francium sodium niobium sulfide FrNa₂NbS₄ in I4̄2m, #121 by r2SCAN+rVV10 => energy offset between the first and second valence bands 0.00 eV
rubidium lanthanum thulium sulfide Rb₃LaTm₂S₆ in C2/m, #12 by r2SCAN+rVV10 => energy offset between the first and second valence bands 0.00 eV
sodium calcium iodide Na₂Ca₃I₈ in C2/m, #12 by r2SCAN+rVV10 => energy offset between the first and second valence bands 0.02 eV
rhodium bromide in P3̄1c, #163 by r2SCAN+rVV10 => energy offset between the first and second valence bands 0.00 eV
cesium sodium praseodymium fluoride Cs₂NaPrF₆ in Fm3̄m, #225 by r2SCAN => energy offset between the first and second valence bands 0.00 eV
NaSrAs in Pnma by r2SCAN+rVV10 => energy offset between the first and second valence bands 0.00 eV
bismuth platinum oxide BiPtO₃ in P2₁/m, #11 by r2SCAN => energy offset between the first and second valence bands 0.23 eV
Ge₂MgO₆Sn in C2/c, #15 by r2SCAN => energy offset between the first and second valence bands 0.52 eV
copper rhodium selenide CuRhSe₂ in R3̄m, #166 by r2SCAN => energy offset between the first and second valence bands 0.00 eV
calcium chromium nitride Ca₂CrN₃ in P1̄, #2 by r2SCAN => energy offset between the first and second valence bands 1.08 eV
titanium niobate in Cm, #8 by r2SCAN => energy offset between the first and second valence bands 0.21 eV
sodium gold telluride Na₃AuTe₂ in R3̄c, #167 by r2SCAN+rVV10 => energy offset between the first and second valence bands 0.12 eV
B₆O₁₈SnSr₇ in R3̄, #148 by r2SCAN => energy offset between the first and second valence bands 0.00 eV
cesium lead oxide CsPb₂O₄ in R3m, #160 by r2SCAN => energy offset between the first and second valence bands 0.00 eV
C₁₀H₈Cu₃I₃N₂S in P1̄, #2 by r2SCAN+rVV10 => energy offset between the first and second valence bands 0.01 eV
cesium lithium scandium iodide Cs₂LiScI₆ in P3̄m1, #164 by r2SCAN+rVV10 => energy offset between the first and second valence bands 0.12 eV
samarium yttrium bromide SmYBr₃ in C2/m, #12 by r2SCAN+rVV10 => energy offset between the first and second valence bands 0.15 eV
β-gallium monosulfide by r2SCAN+rVV10 => energy offset between the first and second valence bands 1.01 eV
La2MgTiO6 in P21/c by r2SCAN => energy offset between the first and second valence bands 0.00 eV
BBiCaF₁₀ in P2₁/c, #14 by r2SCAN => energy offset between the first and second valence bands 0.00 eV
NaO₁₂S₃ScZn in R3c, #161 by r2SCAN => energy offset between the first and second valence bands 0.00 eV
Ca3GeBr8 in R-3m by r2SCAN+rVV10 => energy offset between the first and second valence bands 0.92 eV
Li2InRhO4 in P2/m by r2SCAN => energy offset between the first and second valence bands 0.52 eV
rubidium calcium uranium oxide Rb₄CaU₃O₁₂ in Im3̄m, #229 by r2SCAN => energy offset between the first and second valence bands 0.00 eV
B₂S₆SnSr in R3̄, #148 by r2SCAN => energy offset between the first and second valence bands 0.00 eV
aluminum orthovanadate in P6₃mc, #186 by r2SCAN => energy offset between the first and second valence bands 0.00 eV
C₁₂H₁₇ClFNO in P2₁, #4 by r2SCAN+rVV10 => energy offset between the first and second valence bands 0.01 eV
indium gallium telluride InGaTe₃ in Cc, #9 by r2SCAN+rVV10 => energy offset between the first and second valence bands 0.14 eV
AsCK₂O₇P in P2₁/m, #11 by r2SCAN => energy offset between the first and second valence bands 0.00 eV
C₂NaO₆Tm in C2/c, #15 by r2SCAN => energy offset between the first and second valence bands 0.41 eV
lithium rhenium hydride Li₃ReH₆ in Cmc2₁, #36 by r2SCAN => energy offset between the first and second valence bands 0.07 eV
O₁₂Sb₂Zn₇ in C2/c, #15 by r2SCAN => energy offset between the first and second valence bands 0.00 eV